Computed values

Crystal; Symmetry; System; Theory; Remark; Specific surface energy [J/m2]
KCuFCl2; I4/mcm; (100) surface, 7.0 Å film; HSE06; doubtful: it includes the strain energy of another functional's geometry; 0.13
Ti₂WRu(110); P4/mmm; 10.9 Å thin film; MS0; doubtful: it includes the strain energy of another functional's geometry; 2.90
Sr₄Te₃(101̄1); R3̄m; 11.9 Å thin film; mBEEF; doubtful: it includes the strain energy of another functional's geometry; 0.73
CoAl₁₂(001); Im3̄; 11.1 Å thin film; r²SCAN; -; 1.08
SnGe3; R-3; (11-20) surface, 10.3 Å film; r2SCAN+SOC; doubtful: it includes the strain energy of another functional's geometry; 0.70
AgAl; C2/m; (100) surface, 4.1 Å film; HSEsol; doubtful: it includes the strain energy of another functional's geometry; 1.21
CoTi₂S₄(100); C2/m; 16.4 Å thin film; HSE06; doubtful: it includes the strain energy of another functional's geometry; 1.64
SrFeN₂(010); P2₁/c; 15.3 Å thin film; r²SCAN; -; 1.05
CdSn3Se4; R-3m; (10-10) surface, 6.0 Å film; r²SCAN; doubtful: it includes the strain energy of another functional's geometry; 0.29
RhPt₂Sn₄(101̄1); R3̄m; 7.2 Å thin film; PET-OMAD-S (machine-learned potential); -; 0.83
Hf₅Te₄(110); I4/m; 7.5 Å thin film; N12; doubtful: it includes the strain energy of another functional's geometry; 0.54
U₂Pd₂In(100); P4/mbm; 7.5 Å thin film; PET-OMat-S (machine-learned potential); -; 1.26
CoPt₂Cu(110); P4/mmm; 7.6 Å thin film; LDA; doubtful: it includes the strain energy of another functional's geometry; 2.62
Sc₅RuAu₄(101); P4/mmm; 12.9 Å thin film; r²SCAN; -; 1.65
RbCaSb(100); P4/nmm; 13.3 Å thin film; r²SCAN; -; 0.47
SrPtAuAl₅(100); Imm2; 6.2 Å thin film; PET-OMAD-S (machine-learned potential); -; 1.10